{"compound": "bare W(100)", "system": "one impact of a neutral 25 eV He atom, incident along the normal, on a line that passes 0.70 Å from W at the top and 1.64 Å from W 1.5 Å below the top, slab at 0 K", "method": "r2SCAN molecular dynamics", "remark": "one trajectory, not a mean", "final kinetic energy of the remaining atoms after 101 fs [eV]": 0.36, "net potential energy gained by the end of the 101 fs simulation [eV]": 0.65, "heat carried away to the surrounding material via damping during the entire 101 fs simulation [eV]": 0.04}